{"formula": "second transition state of Si-N bond rupture in the wet etching of SiCN by aqueous OH⁻ (cluster model Si(OH)3-NHSi(CH3)3)", "case": "3 further explicit waters, etchant at 1 mol/L, associative path; at this point: H transfer", "xc": "B3LYP-D4/C-PCM", "length of the Si–N bond to the leaving group [Å]": 1.894, "imaginary frequency magnitude [cm^-1]": 1053}
{"formula": "second transition state of the Si-N bond-breaking wet-etch reaction between aqueous HF and Si(NH2)F2-N(SiH3)2 (SiN_x cluster model)", "case": "3 further explicit waters, etchant at 1 mol/L, associative path; at this point: Si-O forms", "xc": "B3LYP-D4/C-PCM", "length of the Si–N bond to the leaving group [Å]": 1.730, "imaginary frequency magnitude [cm^-1]": 83, "length of the forming Si–O bond [Å]": 2.931, "∠(incoming group···central atom–leaving group) [°]": 174}
{"formula": "the first intermediate in the aqueous cleavage of the Si-N bond of Si(NH2)3-N(SiH3)2 (a cluster model of silicon nitride) by HF with HCl", "case": "3 further explicit waters, etchant at 1 mol/L, its parts already together, associative path; at this point: adduct", "xc": "B3LYP-D4/C-PCM", "length of the Si–N bond to the leaving group [Å]": 1.728, "silicon–oxygen distance in the new bond [Å]": 1.895, "angle between the newly formed bond and the leaving-group bond [°]": 94}
{"formula": "third transition state in the aqueous cleavage of the Si-N bond of Si(NH2)2F-NHSiH3 (a cluster model of silicon nitride) by HF with HCl", "case": "3 further explicit waters, etchant at 1 mol/L, its parts already together, associative path; at this point: Si-O forms", "xc": "B3LYP-D4/C-PCM", "length of the Si–N bond to the leaving group [Å]": 1.886, "imaginary frequency magnitude [cm^-1]": 72, "length of the forming Si–O bond [Å]": 2.725, "∠(incoming group···central atom–leaving group) [°]": 75}
{"formula": "gas-phase reaction CH3CH2SH + cyclo[NHSiH2NHSiH2] → CH3CH2SSiH2NHSiH2NH2", "case": "second reactant: a molecular model of a silazane ring of two Si; surface modeled: silicon nitride", "xc": "ωB97X-D3(BJ)", "remark": "a structure keeps a stray imaginary mode", "R_Si–N (reacting bond in reactant 2) [Å]": 1.73, "Si-N Mayer BO (reacting bond, reactant 2)": 1.05, "Hirshfeld atomic charge of Si at the reaction center in reactant 2 [e]": 0.42}
{"formula": "the fourth intermediate in the aqueous cleavage of the Si-N bond of SiF3-NHSiH3 (a cluster model of silicon nitride) by water (helped by NH3)", "case": "3 further explicit waters, etchant at 1 mol/L, associative path; at this point: adduct", "xc": "B3LYP-D4/C-PCM", "length of the Si–N bond to the leaving group [Å]": 2.078, "silicon–oxygen distance in the new bond [Å]": 1.591, "angle between the newly formed bond and the leaving-group bond [°]": 91}
{"formula": "the gas-phase reaction MoCl5 + cyclo[NHSiH2NHSiH2] → Mo(NHSiH2NHSiH2Cl)Cl4", "case": "second reactant: a molecular model of a silazane ring of two Si; surface modeled: silicon nitride", "xc": "ωB97X-D3(BJ)", "remark": "a structure keeps a stray imaginary mode", "R_Si–N (reacting bond in reactant 2) [Å]": 1.73, "Si-N Mayer BO (reacting bond, reactant 2)": 1.05, "Hirshfeld atomic charge of Si at the reaction center in reactant 2 [e]": 0.42}
{"formula": "gas-phase reaction Si(CH3)2(N(CH3)2)2 + cyclo[OSiH2OSiH2] → Si(CH3)2(N(CH3)2)(OSiH2OSiH2N(CH3)2)", "case": "second reactant: a molecular model of a siloxane ring of two Si; surface modeled: silica", "xc": "ωB97X-D3(BJ)", "bond length r(Si–N) (reactant 1, reacting bond) [Å]": 1.73, "MBO(Si–N) for the reacting bond in the first reactant": 1.09, "atomic charge of Si in the first reactant from Hirshfeld population analysis [e]": 0.43, "R_Si–O (reacting bond in reactant 2) [Å]": 1.68, "Si-O Mayer BO (reacting bond, reactant 2)": 1.06, "Hirshfeld atomic charge of Si at the reaction center in reactant 2 [e]": 0.5}
{"formula": "third intermediate in the aqueous cleavage of the Si-N bond of Si(NH2)3-N(CH3)SiH3 (a cluster model of SiCN) by acid hydrolysis with H3O⁺", "case": "3 further explicit waters, etchant at 1 mol/L, associative path; at this point: adduct", "xc": "B3LYP-D4/C-PCM", "length of the Si–N bond to the leaving group [Å]": 1.741, "silicon–oxygen distance in the new bond [Å]": 1.654, "angle between the newly formed bond and the leaving-group bond [°]": 116}
{"formula": "second transition state in the aqueous cleavage of the Si-N bond of Si(NH2)3-NH2 (a cluster model of silicon nitride) by F⁻", "case": "3 further explicit waters, etchant at 1 mol/L, associative path; at this point: H transfer", "xc": "B3LYP-D4/C-PCM", "length of the Si–N bond to the leaving group [Å]": 1.905, "imaginary frequency magnitude [cm^-1]": 1033}
{"formula": "first intermediate in the aqueous cleavage of the Si-N bond of SiF2-NH in the ring SiF2NH(SiH2NH)2 (a cluster model of silicon nitride) by acid hydrolysis with H3O⁺", "case": "3 further explicit waters, etchant at 1 mol/L, associative path; at this point: adduct", "xc": "B3LYP-D4/C-PCM", "length of the Si–N bond to the leaving group [Å]": 1.741, "silicon–oxygen distance in the new bond [Å]": 1.724, "angle between the newly formed bond and the leaving-group bond [°]": 122}
{"formula": "second intermediate in the aqueous cleavage of the Si-N bond of Si(NHSiH3)2F-NHSiH3 (a cluster model of silicon nitride) by F⁻ with NH4⁺", "case": "3 further explicit waters, etchant at 1 mol/L, its parts already together, associative path; at this point: adduct", "xc": "B3LYP-D4/C-PCM", "length of the Si–N bond to the leaving group [Å]": 1.867}
{"formula": "fifth transition state in the aqueous cleavage of the Si-N bond of Si(NH2)2F-NHSiH3 (a cluster model of silicon nitride) by acetic acid", "case": "3 further explicit waters, etchant at 1 mol/L, associative path; at this point: H transfer", "xc": "B3LYP-D4/C-PCM", "length of the Si–N bond to the leaving group [Å]": 1.894, "imaginary frequency magnitude [cm^-1]": 492}
{"formula": "second intermediate in the aqueous cleavage of the Si-N bond of Si(NH2)2F-NHSiH3 (a cluster model of silicon nitride) by acid hydrolysis with H3O⁺", "case": "2 further explicit waters, etchant at 1 mol/L, associative path; at this point: adduct", "xc": "B3LYP-D4/C-PCM", "length of the Si–N bond to the leaving group [Å]": 1.719, "silicon–oxygen distance in the new bond [Å]": 1.642, "angle between the newly formed bond and the leaving-group bond [°]": 125}
{"formula": "the fourth transition state in the aqueous cleavage of the Si-N bond of Si(NH2)2F-NHSiH3 (a cluster model of silicon nitride) by HF2⁻", "case": "4 further explicit waters, etchant at 1 mol/L, associative path; at this point: H transfer", "xc": "B3LYP-D4/C-PCM", "length of the Si–N bond to the leaving group [Å]": 1.915, "imaginary frequency magnitude [cm^-1]": 1016}
{"formula": "second transition state in the aqueous cleavage of the Si-N bond of Si(OSiH3)2(NH2)-NHSiH3 (a cluster model of silicon oxynitride) by H3PO4", "case": "3 further explicit waters, etchant at 1 mol/L, associative path; at this point: 2 H transfers", "xc": "B3LYP-D4/C-PCM", "length of the Si–N bond to the leaving group [Å]": 1.796, "imaginary frequency magnitude [cm^-1]": 925}
{"formula": "first transition state in the aqueous cleavage of the Si-N bond of Si(OH)3-NHSi(CH3)3 (a cluster model of SiCN) by acid hydrolysis with H3O⁺", "case": "3 further explicit waters, etchant at 1 mol/L, associative path; at this point: Si-O forms", "xc": "B3LYP-D4/C-PCM", "remark": "the vibrations don't confirm a saddle", "length of the Si–N bond to the leaving group [Å]": 1.846, "imaginary frequency magnitude [cm^-1]": 20, "length of the forming Si–O bond [Å]": 2.469, "∠(incoming group···central atom–leaving group) [°]": 175}
{"formula": "gas-phase reaction Si(CH3)3(N(CH3)2) + cyclo[OSiH2OSiH2] → Si(CH3)3(OSiH2OSiH2N(CH3)2)", "case": "second reactant: a molecular model of a siloxane ring of two Si; surface modeled: silica", "xc": "ωB97X-D3(BJ)", "d(Si–N) of the broken bond in the product [Å]": 4.63, "Mayer bond order of the broken Si-N bond in the product": 0.00, "r_Si–O (new bond, product geometry) [Å]": 1.66, "BO_Mayer(Si–O) of the new bond in the product": 1.04, "r_Si–N (new bond, product geometry) [Å]": 1.70, "BO_Mayer(Si–N) of the new bond in the product": 1.18}
{"formula": "second intermediate in the cleavage of the Si–N bond of the SiBN cluster model Si(OH)3-NHBH2 by HF2⁻ in aqueous solution", "case": "3 further explicit waters, etchant at 1 mol/L, associative path; at this point: adduct", "xc": "B3LYP-D4/C-PCM", "length of the Si–N bond to the leaving group [Å]": 2.025, "silicon–fluorine distance in the new bond [Å]": 1.700, "angle between the newly formed bond and the leaving-group bond [°]": 179}
{"formula": "the second intermediate in the aqueous cleavage of the Si-N bond of Si(NHSiH3)2F-NHSiH3 (a cluster model of silicon nitride) by OH⁻ with N(CH3)4⁺", "case": "3 further explicit waters, etchant at 1 mol/L, its parts already together, associative path; at this point: adduct", "xc": "B3LYP-D4/C-PCM", "length of the Si–N bond to the leaving group [Å]": 1.971, "silicon–oxygen distance in the new bond [Å]": 1.692, "angle between the newly formed bond and the leaving-group bond [°]": 86}
{"formula": "second transition state in the aqueous cleavage of the Si-N bond of Si(NH2)3-NHSi(OH)3 (a cluster model of silicon nitride) by F⁻", "case": "3 further explicit waters, etchant at 1 mol/L, associative path; at this point: H transfer", "xc": "B3LYP-D4/C-PCM", "length of the Si–N bond to the leaving group [Å]": 1.773, "imaginary frequency magnitude [cm^-1]": 393}
{"formula": "gaseous Si(NMe2)(OEt)", "case": "name: (dimethylamido)(ethoxo)silicon", "xc": "ωB97X-D3(BJ)", "d(Si–N) [Å]": 1.710, "d(Si–O) [Å]": 1.663, "θ(N–Si–O) [°]": 100}
{"formula": "transition state 1 of the aqueous reaction in which water, aided by H2SO4, splits the Si–N bond of the Si nitride model cluster Si(OH)3-N(SiH3)2", "case": "3 further explicit waters, etchant at 1 mol/L, its parts already together, associative path; at this point: Si-O forms", "xc": "B3LYP-D4/C-PCM", "length of the Si–N bond to the leaving group [Å]": 1.874, "imaginary frequency magnitude [cm^-1]": 96, "length of the forming Si–O bond [Å]": 2.408, "∠(incoming group···central atom–leaving group) [°]": 177}
{"formula": "fourth intermediate in the aqueous cleavage of the Si-N bond of Si(OSiH3)(NH2)2-NHSiH3 (a cluster model of silicon oxynitride) by HF with H3O⁺", "case": "3 further explicit waters, etchant at 1 mol/L, its parts already together, associative path; at this point: adduct", "xc": "B3LYP-D4/C-PCM", "length of the Si–N bond to the leaving group [Å]": 1.812, "silicon–fluorine distance in the new bond [Å]": 1.710, "angle between the newly formed bond and the leaving-group bond [°]": 92}
{"formula": "third transition state in the aqueous cleavage of the Si-N bond of SiF3-N(SiH3)2 (a cluster model of silicon nitride) by acid hydrolysis with H3O⁺", "case": "3 further explicit waters, etchant at 1 mol/L, associative path; at this point: H transfer", "xc": "B3LYP-D4/C-PCM", "length of the Si–N bond to the leaving group [Å]": 1.805, "imaginary frequency magnitude [cm^-1]": 891}
{"formula": "fourth intermediate in the aqueous cleavage of the Si-N bond of Si(NH2)3-N(SiH3)2 (a cluster model of silicon nitride) by H3PO4", "case": "3 further explicit waters, etchant at 1 mol/L, associative path; at this point: adduct", "xc": "B3LYP-D4/C-PCM", "length of the Si–N bond to the leaving group [Å]": 1.817}
{"formula": "first intermediate in the aqueous cleavage of the Si-N bond of Si(NH2)3-NHSi(OH)3 (a cluster model of silicon nitride) by F⁻", "case": "3 further explicit waters, etchant at 1 mol/L, associative path; at this point: adduct", "xc": "B3LYP-D4/C-PCM", "length of the Si–N bond to the leaving group [Å]": 1.776, "silicon–fluorine distance in the new bond [Å]": 1.825, "angle between the newly formed bond and the leaving-group bond [°]": 88}
{"formula": "the fourth transition state in the aqueous cleavage of the Si-N bond of Si(NHSiH3)3-NH2 (a cluster model of silicon nitride) by water (helped by H2SO4)", "case": "3 further explicit waters, etchant at 1 mol/L, its parts already together, associative path; at this point: Si-N breaks", "xc": "B3LYP-D4/C-PCM", "length of the Si–N bond to the leaving group [Å]": 2.659, "imaginary frequency magnitude [cm^-1]": 108}
{"formula": "the transition state of the gas-phase reaction Si(CH3)3(NHSi(CH3)3) + Si(OH)3(Si(OH)3) → Si(CH3)3(Si(OH)3) + Si(CH3)3(NHSi(OH)3)", "case": "singlet path; second reactant: a molecular model of an oxygen vacancy, which is an Si-Si bond; surface modeled: silica", "xc": "ωB97X-D3(BJ)", "breaking silicon–nitrogen bond distance [Å]": 1.90, "MBO of the breaking Si–N bond": 0.73, "silicon–silicon separation in the breaking bond [Å]": 3.23, "Mayer BO (Si-Si, breaking)": 0.12, "Si–Si distance of the bond being formed [Å]": 2.94, "MBO of the forming Si–Si bond": 0.50}
{"formula": "the second transition state in the aqueous cleavage of the Si-N bond of Si(NH2)2(OH)-NH2 (a cluster model of silicon nitride) by water", "case": "3 further explicit waters, in pure water, associative path; at this point: Si-N breaks", "xc": "B3LYP-D4/C-PCM", "length of the Si–N bond to the leaving group [Å]": 2.449, "imaginary frequency magnitude [cm^-1]": 158}
{"formula": "the first intermediate in the aqueous cleavage of the Si-N bond of Si(OH)3-NH2 (a cluster model of silicon nitride) by water (helped by ethylenediamine)", "case": "3 further explicit waters, etchant at 1 mol/L, associative path; at this point: adduct", "xc": "B3LYP-D4/C-PCM", "length of the Si–N bond to the leaving group [Å]": 2.036}
{"formula": "the second intermediate in the aqueous cleavage of the Si-N bond of Si(OSi(OH)3)(OH)2-NHSiH3 (a cluster model of nitride with silica on it) by water", "case": "3 further explicit waters, in pure water, associative path; at this point: adduct", "xc": "B3LYP-D4/C-PCM", "length of the Si–N bond to the leaving group [Å]": 2.017}